B4 Ca1 Sc1 in P6/mmm | PBEsol | ρ$_{ab}$ (phonon-limited, 300 K): 12.38 μΩ-cm | c-axis resistivity due to electron-phonon scattering at 300 K: 101.5 μΩ-cm | total EPC strength λ: 0.278 | electronic MFP λ$_e$ (T = 300 K): 11.05 nm